{"formula": "TiZrC2", "sg": "R-3m", "xc": "PBEsol", "density of states within about 0.2 eV of the Fermi level [states/eV per atom]": 0.155, "mean Fermi velocity [10⁵ m/s]": 5.374, "Drude plasma energy (mean over directions) [eV]": 3.383, "Drude plasma energy (in the basal plane) [eV]": 3.294, "Drude plasma energy (along c) [eV]": 3.555, "resistivity times mean free path, ρλ (mean over directions) [10⁻¹⁶ Ω m²]": 27.46}
{"formula": "SnGe3", "sg": "R3m", "xc": "LDA", "volume [Å³ per atom]": 24.6}
{"formula": "monoclinic In₃Al₂SbS₆", "sg": "C2/m", "xc": "HSE06", "remark": "doubtful: the gap is so narrow that the bands may be crossed or inverted", "calculated smallest direct gap [eV]": 0.359}
{"formula": "orthorhombic Mo₂SiGe₃", "sg": "Amm2", "xc": "SCAN", "energy of formation [eV per atom]": -0.24}
{"formula": "chalcopyrite copper gallium selenide", "xc": "PBEsol", "remark": "doubtful: two programs disagree under PBEsol", "lattice thermal conductivity along the c axis at 300 K [W/(m K)]": 10.12}
{"formula": "tetragonal MgPdAu₆", "sg": "I4/mmm", "xc": "PBEsol", "density of states within about 0.2 eV of the Fermi level [states/eV per atom]": 0.309, "shear modulus (Hill average) [GPa]": 31.85, "Young's modulus (Hill average) [GPa]": 89.53, "elastic constant C11 [GPa]": 189.8, "elastic constant C12 [GPa]": 149.4, "elastic constant C13 [GPa]": 140.6}
{"formula": "cubic Ba₂CrSbO₆", "sg": "Fm3̄m", "case": "(111) in-plane biaxial strain of +1.5%", "xc": "HSE06", "calculated band gap [eV]": 2.63}
{"formula": "rhombohedral Pb₄SSe₂Te", "sg": "R3m", "xc": "PBEsol", "lowest optical phonon at the zone centre (negative if imaginary) [cm⁻¹]": 36.91}